Calculated properties

[WC] Ti₆Mn₃TlIn₂ (Cmmm) (remark: doubtful: it includes the strain energy of another functional's geometry): alloy formation enthalpy from the P4/mmm parent compounds Ti₂MnIn and Ti₂MnTl = 1.221 meV per atom